Computed values

Calculations on a Ge atom (bonded to 4 Ge at 2.45 to 2.50 Å; 3.2 Å from the defect's centre; 2.0 Å into the Ge from the interface) at interstitial H (charge +1; 4.1 Å into the Ge from the interface) in a stack of GeO2/Ge(001) interface with r2SCAN ΔSCF on HSE06 geometries (remark: atoms' shifts narrowly missed their lab check; one small model of the interface) yield a BE(Ge 2p) − mean BE(Ge 2p inside defect-free Ge) of 0.30 eV.
With PBEsol ΔSCF on r2SCAN geometries, we obtain for Ge substituting for Al neighboring Y substituting for Al in wurtzite aluminum nitride (charge +1, atom: Ge with 4 N at 1.84 to 1.89 Å, part of the defect) (remark: such values missed their lab check) a Ge 2p core-level binding energy shift relative to substitutional Ge on the Al site in charge state +1 of -0.09 eV.
With r2SCAN ΔSCF, we obtain for substitutional S neighboring a F interstitial defect in diamond-cubic germanium (at the measured lattice, charge -1, atom: Ge with 1 F at 1.85 Å and 3 Ge at 2.42 to 2.47 Å, 1.8 Å from the defect) (remark: such values missed their lab check; one k-point can split like atoms by about 0.3 eV) a Ge 2p XPS chemical shift relative to the defect-free host of 0.32 eV, an initial-state component of the germanium 2p XPS chemical shift, referenced to the defect-free host of 0.14 eV and a final-state contribution to the Ge 2p core-level shift relative to the perfect crystal of 0.18 eV.
With HSE06 ΔSCF, we obtain for a Ge atom (bonded to 2 Si at 2.42 Å and 1 Ge at 2.52 Å; 2.1 Å from the defect's centre; 0.8 Å into the Si0.5Ge0.5 from the interface) at a Ge vacancy (charge -1; spin moment 1 μB; 2.1 Å into the Si0.5Ge0.5 from the interface) in a stack of fully strained Si0.5Ge0.5 epilayer on (001)-oriented silicon (remark: atoms' shifts narrowly missed their lab check; one small model of the interface; the mean of any spin-split line) a change in the same atom's Ge 2p binding energy on introducing the defect of -0.83 eV.
Calculations on substitutional Be neighboring substitutional Ge in cubic diamond (carbon) (charge 0, atom: Ge with 6 C at 1.83 to 2.33 Å and 1 Be at 1.98 Å, part of the defect) with r2SCAN ΔSCF (remark: such values missed their lab check; one k-point can split like atoms by about 0.3 eV) yield a Ge 2p core-level binding energy shift relative to substitutional Ge on the C site in charge state 0 of 0.42 eV, an initial-state component of the Ge 2p XPS chemical shift, referenced to germanium substituting for carbon in the 0 charge state of 0.41 eV and a final-state relaxation contribution to the Ge 2p BE shift (reference: Ge on the C sublattice at charge 0) of 0.01 eV.
Calculations on Ga substituting for Al neighboring Ge substituting for Al in alpha-alumina (charge +1, atom: Ge with 6 O at 1.86 to 1.95 Å, part of the defect) with PBEsol ΔSCF on r2SCAN geometries (remark: such values missed their lab check) yield a Ge 2p core-level binding energy shift relative to substitutional Ge on the Al site in charge state +1 of -0.06 eV.